With r2SCAN+rVV10 shifted to the HSE06 gap, we obtain for monoclinic KSeBr3 in P21/m, no. 11 a long-wavelength refractive index of 2.34, a high-frequency dielectric constant of 5.48, a 589 nm refractive index of 2.61, a long-wavelength refractive-index anisotropy of 0.694, a Δn(589 nm) of 0.949 and a V<sub>d</sub> of 5.5.
With r2SCAN+U, we obtain for RaNp<sub>2</sub>F<sub>11</sub> in Ibam a magnitude of the Np spin magnetic moment with spin-orbit coupling of 2.04 μB and a total spin moment (SOC included) of 4.73 μB per formula unit.
With DFT-r2SCAN, we obtain for Ca<sub>2</sub>PdAu<sub>3</sub>Ga<sub>4</sub> in P-4m2 an electric field gradient V<sub>zz</sub> at Ca of 0.93 ×10²¹ V/m², an asymmetry parameter η of the Ca EFG tensor of 0.06, a Ca quadrupolar coupling constant C<sub>Q</sub> (absolute value) of 0.914 MHz, a highest Ca NQR frequency of 0.196 MHz, an electric field gradient V<sub>zz</sub> at Pd of 3.71 ×10²¹ V/m² and an asymmetry parameter η of the Pd EFG tensor of 0.00.
Calculations on Sc6Ni2Ga in Immm with DFT-r2SCAN yield a V/N of 19.6 Å3/atom.
Calculations on SrCuMnS<sub>3</sub> in P2<sub>1</sub>/m with DFT-r2SCAN yield an electric field gradient V<sub>zz</sub> at Sr of 1.75 ×10²¹ V/m², an asymmetry parameter η of the Sr EFG tensor of 0.90, a Sr quadrupolar coupling constant C<sub>Q</sub> (absolute value) of 12.9 MHz, a highest Sr NQR frequency of 2.00 MHz, an electric field gradient V<sub>zz</sub> at Cu of 1.63 ×10²¹ V/m² and an asymmetry parameter η of the Cu EFG tensor of 0.72.
With DFT-r2SCAN, we obtain for ScAg<sub>2</sub>Al in Fm-3m (remark: metallic, and in good metals electrons carry most of the heat) an electronic contribution to the thermal conductivity at 300 K (Wiedemann–Franz law) of 42 W m-1 K-1, a Pugh ratio (K/G) of 3.20, a longitudinal speed of sound of 4.68 km s⁻¹, a transverse acoustic velocity of 2.20 km s⁻¹, a v<sub>m</sub> of 2.47 km s⁻¹, a characteristic Debye temperature Θ of 283 K and a minimum phonon thermal conductivity of 0.75 W m-1 K-1.
With DFT-r2SCAN, we obtain for ScW4Mo5 in P4/mmm a DOS at the Fermi level of 0.51 per eV per atom.
Calculations on Ba2La2Cu2Fe2O11 in P4mm with DFT-HSE06 yield a theoretical electronic band gap of 0.00 eV.